According to DFT-HSE06, Fe replacing Al in α-aluminium oxide [R-3c] (charge 0, spin 5/2, about C3 symmetry, nucleus: Al with 6 O at 1.85 to 1.97 Å, 3.56 Å from the atom with the most spin, mean of 3 alike) has a quadrupole coupling eQVzz/h of ²⁷Al of 2.18 MHz, a field-gradient asymmetry η of 0.57, a net spin on the atom (in its Voronoi cell) of 0.003 electrons, a net p spin on the atom (in its PAW sphere) of 0.001 electrons and a net d spin on the atom (in its PAW sphere) of 0.001 electrons.
At the DFT-HSE06 level, a pair made of a vacancy on the Al sublattice and C replacing N in aluminium nitride (charge -1, spin 1/2, about Cs symmetry, nucleus: Al with 3 N at 1.87 to 1.92 Å and 1 C at 1.94 Å, 3.12 Å from the atom with the most spin) (remark: this charge is never the stable one) shows a quadrupole coupling eQVzz/h of ²⁷Al of 5.55 MHz, a field-gradient asymmetry η of 0.65, a net spin on the atom (in its Voronoi cell) of 0.000 electrons and a net p spin on the atom (in its PAW sphere) of 0.001 electrons.